Calculated properties

crystal & space group & case & method & remark & result \\
\hline
bixbyite In$_2$O$_3$ & Ia-3, cubic & defect pair of a Sn-on-In substitution and a vacancy on the O sublattice (Sn$_{In}$–V$_{O}$), at the In site with 6 O neighbors (average distance 2.19 Å), spin moment 0 μB in the +3 charge state and 1 μB in the +2 charge state & HSE06 hybrid DFT & one charge is never the lowest (negative U); the pair isn't bound at some charges; the host also self-traps holes; such barriers missed their lab check, and real ones can be far lower & classical hole trapping barrier from configuration-coordinate potential energy curves, defect charge +2 before capture 0.71 eV \\
bare W(110) surface & - & band of the antisymmetric W-C stretch of C bonded to O, Ru and three W (one mode per cell) at the reacting site after the step Ru(dmbd)(CO)3 → Ru(dmbd)(CO)2* + CO* (dmbd = 2,3-dimethylbutadiene), lateral cell size 1.1 nm² & r2SCAN+rVV10 & not checked against measurements; the product may have lower forms & infrared intensity I$_⊥$ (per cell, field perpendicular to the surface plane) 1.1 km/mol \\
amorphous gallium-zinc oxide (2:1 Ga:Zn) & - & Ga atom (bonded to 4 O; 3.36 Å from the defect) at an O vacancy holding two H (charge 0; as two H on metals; the missing O was bonded to 2 Ga and 1 Zn; nearest metals Ga at 2.0 Å, Zn at 2.0 Å, Ga at 2.3 Å, Ga at 3.2 Å and Ga at 3.2 Å) & HSE06 on r2SCAN geometries & such values missed their lab check; a learned potential made the glass & gallium-71 quadrupolar coupling C_Q -20.5 MHz \\
second reaction intermediate (IM2) in the aqueous-phase Si–Ge scission of the SiGe model cluster SiH$_2$(GeH$_3$)-GeH$_3$ by HF & - & 4 further explicit waters, etchant at 1 mol/L, associative path; at this point: with the bond broken and a new group on the center & ωB97M-V/SMD//B3LYP-D4 & a structure keeps a stray imaginary mode & Si-Ge Wiberg bond order (bond to the leaving group) 0.06; central Si atomic charge (IAO) 0.88 e; IAO charge on the leaving Ge -0.29 e; Wiberg bond index of the newly formed Si–F bond 0.55 \\
clean θ-TaN(0001) slab terminated in Ta & - & ordered monolayer of the phosphonic acid C4H11O3P (R-PO(OH)2 → RPO3H* + ½ H2, R = butyl), grafting density 3.84 molecules/nm², 2 per simulation cell & BEEF-vdW on rev-vdW-DF2 geometries & this kind of calculation missed its lab check; such changes were mostly too negative; a head's P has sunk onto the metal, so it's no plain phosphonate; a proton has passed between the heads, so the equation gives their average form & work-function modification Δϕ due to the coating -2.01 eV \\
MgO & - & defect pair of a Na-on-Mg substitution and a vacancy on the Mg sublattice (Na$_{Mg}$–V$_{Mg}$), charge -1, spin 1, about C2v symmetry, nucleus: O with 5 Mg at 2.02 to 2.07 Å, 3.08 Å from the atom with the most spin, mean of 2 alike & PBEsol on HSE06 geometries & - & ¹⁷O isotropic hyperfine coupling constant -2.65 MHz; A$_{dip}$(¹⁷O) (A∥ = A$_{iso}$ + 2A_dip) -7.03 MHz; ¹⁷O quadrupole coupling constant 1.08 MHz; site spin magnetisation (Voronoi-cell integration) 0.110 electrons \\
aminated m-HfO$_2$(001) with 3.8 bridging NH$_2$/nm² and 3.8 bridging OH/nm² & - & C atom (in C5HF6O2; bonded to 3 F and C; one of 2 alike) of reacted hexafluoroacetylacetone (enol) (split into C5HF6O2 (on Hf) and H (on O)), θ = 0.95 nm⁻² & r2SCAN ΔSCF on r2SCAN+rVV10 geometries & not checked against measurements; the surface is metastable, as it has a lower form; other products may be lower; less sure, as electrons probably drifted into a level that the hole pulls down & core-level C 1s binding-energy shift relative to C bonded to 3 F and C in gaseous Hhfac, a mean over 2 such atoms -2.15 eV; final-state (screening) part of the C 1s shift (relative to C bonded to 3 F and C in gaseous Hhfac, a mean over 2 such atoms) -0.98 eV \\
a-InGaZnO (In:Ga:Zn = 5:1:6) & - & Ga atom (bonded to 4 O at 1.82 to 1.94 Å), quenched structure 5, no defects & LAK on r2SCAN geometries & such values missed their lab check; a learned potential made the glass & gallium-71 quadrupolar coupling C_Q 22.3 MHz \\